First-principles data

According to hybrid DFT (HSE06), indium incorporated on the zirconium sublattice (6-fold site) in hexagonal ZrO (1 out of 18) has a substitution energy E_sub of 4.6 eV.

At the DFT (PBEsol) level, zinc incorporated on the mercury sublattice (site 1 of 3) in orthorhombic Hg5O4Br2 (Ibam, No. 72) (1 out of 20) shows a substitution energy E_sub of -1.9 eV.

According to PET-OMAD-S (machine-learned potential), Al substituting for Si (10-fold site) in Y5Si3 (Fmmm) (1 in 12) has a substitution energy E_sub of 0.9 eV.

According to DFT (LDA), silicon incorporated on the tin sublattice (site 2 of 3) in orthorhombic Sn3Ge2 (F222, No. 22) (1 out of 18) (remark: doubtful: it includes the strain energy of another functional's geometry) has a substitution energy E_sub of 0.2 eV.